Q: What does transition-state theory on HSE06-D3(BJ)//r2SCAN+rVV10 with a CCSD(T) cluster correction give for the reaction SiH3Cl(g) → SiH2Cl* + H* (dissociative adsorption) at the two atoms of one dimer (bare Si and bare Si) on hydrogen-passivated (2×1) reconstruction of the silicon (001) surface, outside the reaction site (2.36 nm² cell) (remark: r2SCAN+rVV10 missed its lab check on barriers)?
A: The log10 k (s⁻¹) for barrier crossing from the adsorbed state, 800 °C is 11.5.

Task: estimate the transition-state theory on rev-vdW-DF2//r2SCAN+rVV10 result for the reaction O-Hf(OEt)3* + H2O → O-Hf(OH)(OEt)2* + EtOH (co-reactant's ligand exchange; following O-H* + Hf(OEt)4 → O-Hf(OEt)3* + EtOH; the grafted Hf is bonded to one O and one OH of the surface) on α-cristobalite SiO2(101) with single silanols (one OH per surface Si) at 4.9 per nm² (1.63 nm² cell) (remark: r2SCAN+rVV10 missed its lab check on barriers; the products lie above the transition state).
Answer: log10 k (s⁻¹) for barrier crossing from the adsorbed state, 100 °C 9.7, log10 k (s⁻¹) for barrier crossing from the adsorbed state, 200 °C 10.3, log10 k (s⁻¹) for barrier crossing from the adsorbed state, 300 °C 10.7 and log10 k (s⁻¹) for barrier crossing from the adsorbed state, 400 °C 10.9

Task: estimate the transition-state theory on HSE06-D3(BJ)//r2SCAN+rVV10 with a ωB97M-V cluster correction result for the reaction Si2H6(g) → Si2H5* + H* (dissociative adsorption; Si2H5 goes to the Ge atom and H to the Si atom) at two bonded surface atoms (bare Si and bare Ge) on Si(110) with H termination away from the reaction site (1.25 nm² cell) (remark: r2SCAN+rVV10 missed its lab check on barriers).
Answer: log10 k (s⁻¹) for barrier crossing from the adsorbed state, 800 °C 9.9 and log10 k (s⁻¹) for barrier crossing from the adsorbed state, 1000 °C 10.2